With PBEsol, we obtain for ScAlO3 (space group Pmc21) a formation energy from the elements of -3.25 eV per atom.

Calculations on rhombohedral Na₂SrPbBr₆ (space group R3) with DD-r2SCANH yield a calculated band-gap energy of 6.16 eV.

Calculations on hexagonal SiGe (space group P6₃/mmc) with PBEsol yield a N(E) within ~0.2 eV of EF of 0.367 states/eV per atom, a ⟨vF⟩ of 11.03 10⁵ m/s and a relative energy vs. the sphalerite-type polymorph of 261.4 meV per atom.

With HISS, we obtain for trigonal W₃MoS₂Se₆ (space group P3m1) (-0.75% biaxial strain in the (0001) plane) a calculated band-gap energy of 1.13 eV.

With LDA, we obtain for MoPt2-type VPt₂ (-2.25% biaxial strain in the (010) plane, other dimensions held) a N(E) within ~0.2 eV of EF of 0.641 states/eV per atom and a ⟨vF⟩ of 4.991 10⁵ m/s.

With r2SCAN, we obtain for trigonal Co₂Si₂Ge (space group P-3m1) a N(E) within ~0.2 eV of EF of 0.323 states/eV per atom, an intraband plasma frequency ωp (isotropic average) of 3.031 eV, a basal-plane Drude plasma energy ħω_p of 3.303 eV, a ħω_p,c of 2.396 eV, a (ρλ)_avg over directions of 21.79 10⁻¹⁶ Ω m² and a basal-plane ρλ of 18.95 10⁻¹⁶ Ω m².

Calculations on tetragonal MgZnS₂ (space group I-42d) with HSE06 (remark: doubtful: it includes the strain energy of another functional's geometry) yield a total energy with respect to the R3m structure of -4.93 meV per atom.

With PET-OMat-S (machine-learned potential), we obtain for orthorhombic Ti₂NbMoSi₄ (space group Pmm2) (remark: without LO-TO splitting) a highest Γ-point phonon frequency of 419 cm^-1.

With PBEsol, we obtain for monoclinic Y₂SnS₄ (space group C2/m) an aggregate shear-wave velocity VS of 2.510 km/s and an elastic Debye temperature θD of 282.6 K.

With HSE06, we obtain for orthorhombic AgC₂N₃ (space group Pnma) (+2% biaxial strain in the (001) plane) a calculated lowest direct band-gap energy E_dir of 5.139 eV.

Calculations on cinnabar (HgS) with PBEsol on HSE06 bands + SOC yield an orientation-averaged electron mobility at 300 K of 47.44 cm² V⁻¹ s⁻¹, an electron mobility in the ab plane at 300 K of 39.48 cm² V⁻¹ s⁻¹ and a μe along c at 300 K of 63.38 cm² V⁻¹ s⁻¹. When it is measured, the electron mobility is 45 cm²/(V s) (trigonal, 300 K, Hall mobility), the electron mobility is 10 cm²/(V s) (cinnabar, single crystal, in the basal plane) and the electron mobility is 30 cm²/(V s) (α, along c).

With r2SCAN+D3(BJ), we obtain for rhombohedral NbBSe (space group R-3m) (-0.75% uniaxial strain along [1-100]) a lowest optical phonon frequency at Γ (imaginary shown as negative) of 103.9 cm^-1.